clean β-Ga2O3(010) surface, surface Ga atom (bonded to 3 O, and to O of the adsorbate; level with the adsorbate-free surface's top heavy atom) beside reacted AlMe2(OiPr) (split into C4H10AlO (on Ga and O) and CH3 (on Ga)), adsorbate coverage of 0.73 per nm²; PBEsol ΔSCF on r2SCAN+rVV10 geometries (remark: its lab check passed, but had no case like this; the surface is metastable, as it has a lower form; its calibration, in a metal, may not carry over; other products may be lower); BE(Ga 2p3/2) relative to E_vac of the surface prior to adsorption (single-line experimental calibration): 1123.29 eV